DFT results

Task: estimate the r2SCAN+U result for the (001) surface plane of PdTi11O24 (Pmmm).
Answer: cation-site NH3 adsorption energy -2.30 eV